Simulation summary

At the optB88-vdW//r2SCAN+rVV10 level, the reaction O-H* + GaMe3 → O-GaMe2* + CH4 (GaMe3 = trimethylgallium) at a full inhibitor layer of aniline (bound by aniline + OH* → C6H6N* + H2O; 4.2 per nm²), less one molecule per cell, on amorphous HfO2 film surface with an areal OH density of 6.7/nm² (A = 1.19 nm² per cell) (remark: not checked against measurements; one patch of a glass that a learned potential made) shows an energy of the transition state with respect to the separated reactants of -0.20 eV, a reaction barrier from the adsorbed state of 0.61 eV, an ETS(inhibited) − ETS(uninhibited), each at its best site of 0.31 eV, an E(adsorbed products) − E(separated reactants) of -2.05 eV and an overall energy change of reaction from isolated reactants to isolated products of -1.84 eV.